DFT results

Mg3RuZn8 [P3m1], neutral point defect v_Zn (site 1 of 4), 36-atom supercell, referenced to the pure elements; DFT-PBEsol; defect formation enthalpy ΔH_f 0.88 eV
Ca4HfNb3N8 [R-3m], neutral point defect v_N (next to 3 Ca and 3 Nb), 32-atom supercell, referenced to the pure elements; DFT-PBEsol; defect formation enthalpy ΔH_f 3.18 eV
Ti2TaSn [P42/mmc], neutral point defect v_Sn, 32-atom supercell, referenced to the pure elements; r²SCAN+SOC (remark: doubtful: it includes the strain energy of another functional's geometry); defect formation enthalpy ΔH_f 4.48 eV
Zr6CoSe2 [P31m], neutral point defect H_i, 27-atom supercell, referenced to the pure elements; mBEEF (remark: doubtful: it includes the strain energy of another functional's geometry); defect formation enthalpy ΔH_f -0.18 eV
LaRhGa3 [I4mm], neutral point defect Ga_Rh, 25-atom supercell, referenced to the pure elements; PET-OMat-S (machine-learned potential); defect formation enthalpy ΔH_f 0.45 eV
SiP, neutral point defect P_Si in a sheet, 64-atom supercell, P-rich conditions; DFT-r2SCAN; defect formation enthalpy ΔH_f 1.20 eV
YSc4CuS8 [R3m], neutral point defect v_Sc (4-fold site), 28-atom supercell, referenced to the pure elements; DFT-r2SCAN; defect formation enthalpy ΔH_f 7.68 eV
Y2O2Te [I4/mmm], neutral point defect H_i, 25-atom supercell, referenced to the pure elements; DFT-PBEsol; defect formation enthalpy ΔH_f 1.15 eV
Hf3Sn2S3Se7 [P3m1], neutral point defect v_Se (site 5 of 7), 45-atom supercell, referenced to the pure elements; rVV10; defect formation enthalpy ΔH_f 0.91 eV
Cd3Hg3S2Te4 [Pm], neutral point defect v_Cd (next to 4 Te), 24-atom supercell, referenced to the pure elements; DFT-PBEsol (remark: doubtful); defect formation enthalpy ΔH_f 1.84 eV
Au12Cu3Zn [P4/mmm], neutral point defect v_Au (site 4 of 5), 32-atom supercell, referenced to the pure elements; DFT-PBEsol; defect formation enthalpy ΔH_f 0.84 eV
CdSn3Zn2O6 [Cm], neutral point defect O_i, 24-atom supercell, referenced to the pure elements; r²SCAN+rVV10; defect formation enthalpy ΔH_f -1.04 eV
TaNb2Mo3 [Pmma], neutral point defect Nb_Ta, 24-atom supercell, referenced to the pure elements; r²SCAN+SOC (remark: doubtful: it includes the strain energy of another functional's geometry); defect formation enthalpy ΔH_f 0.05 eV
NpS [Pm-3m], neutral point defect v_Np, 32-atom supercell, Np-rich conditions; DFT-PBEsol; defect formation enthalpy ΔH_f -0.68 eV
Ge7S3SeTe3 [P1], neutral S interstitial, 70-atom cell, from the pure elements; PET-OMAD-S (machine-learned potential) (remark: doubtful); defect formation enthalpy ΔH_f 0.35 eV
YInAl2N4 [I-4], neutral point defect v_In, 40-atom supercell, referenced to the pure elements; DFT-HSE06 (remark: doubtful: it includes the strain energy of another functional's geometry); defect formation enthalpy ΔH_f 5.47 eV
ordered TiPtGe0.25Si0.75 [R3m], neutral point defect Pt_Ti (site 1 of 4), 36-atom supercell, referenced to the pure elements; optB88-vdW (remark: doubtful: it includes the strain energy of another functional's geometry); defect formation enthalpy ΔH_f 4.03 eV
ordered In0.25Ga0.75P0.5As0.5 [Pmm2], neutral point defect v_As (next to 4 Ga), 32-atom supercell, referenced to the pure elements; PET-OMat-S (machine-learned potential); defect formation enthalpy ΔH_f 2.94 eV
SnPtS4 [P-3m1], neutral point defect Sn_i, 36-atom supercell, referenced to the pure elements; PET-OMat-S+D3(BJ) (machine-learned potential); defect formation enthalpy ΔH_f 0.78 eV
ordered Zr0.5Ti0.5As [R3m], neutral point defect As_Zr, 28-atom supercell, referenced to the pure elements; GAM (remark: doubtful: it includes the strain energy of another functional's geometry); defect formation enthalpy ΔH_f 2.32 eV
RbAgPtF6 [P312], neutral point defect Ag_i, 27-atom supercell, referenced to the pure elements; mBEEF (remark: doubtful: it includes the strain energy of another functional's geometry); defect formation enthalpy ΔH_f 1.82 eV
La2Au3GaAl4 [P-4m2], neutral point defect v_Al (site 3 of 3), 30-atom supercell, referenced to the pure elements; r²SCAN+SOC (remark: doubtful: it includes the strain energy of another functional's geometry); defect formation enthalpy ΔH_f 1.69 eV
Mg3Cd3S5Te [Cm], neutral Mg-on-Cd antisite (site 3 of 3), 36-atom cell, from the pure elements; DFT-HSE06 (remark: doubtful: it includes the strain energy of another functional's geometry); defect formation enthalpy ΔH_f -1.55 eV
ScBiTe3, neutral point defect v_Sc in a sheet, 35-atom supercell, referenced to the pure elements; SevenNet-l3i5 (machine-learned potential); defect formation enthalpy ΔH_f 4.11 eV
YPtZnAl2 [I4mm], neutral point defect H_i, 25-atom supercell, referenced to the pure elements; DFT-r2SCAN; defect formation enthalpy ΔH_f 0.26 eV
ordered Mg0.5Zn0.5Ga2O4 [C2/m], neutral point defect v_Ga (4-fold site), 28-atom supercell, referenced to the pure elements; DFT-PBEsol; defect formation enthalpy ΔH_f 8.89 eV
ordered Ga0.5Al0.5N [P4/nmm], neutral point defect v_Al, 32-atom supercell, referenced to the pure elements; SCAN+rVV10; defect formation enthalpy ΔH_f 7.75 eV
Ru3Te8 [R-3], neutral Ru vacancy, 33-atom cell, Ru-rich; r²SCAN+rVV10; defect formation enthalpy ΔH_f 1.41 eV
Li2PdSb [F-43m], neutral point defect v_Sb, 32-atom supercell, referenced to the pure elements; r²SCAN+SOC; defect formation enthalpy ΔH_f 2.49 eV
Au4In4Bi3Sb [Cm], neutral point defect In_Au (next to 5 In and 3 Sb), 36-atom supercell, referenced to the pure elements; DFT-r2SCAN (remark: doubtful: it includes the strain energy of another functional's geometry); defect formation enthalpy ΔH_f 0.92 eV
W7Mo5 [Cmmm], neutral point defect v_W (site 1 of 3), 24-atom supercell, Mo-rich conditions; r²SCAN+SOC (remark: doubtful: it includes the strain energy of another functional's geometry); defect formation enthalpy ΔH_f 3.59 eV
CsCl-type OsSi, neutral point defect v_Si, 32-atom supercell, Si-rich conditions; vdW-DF-cx (remark: doubtful: it includes the strain energy of another functional's geometry); defect formation enthalpy ΔH_f 2.00 eV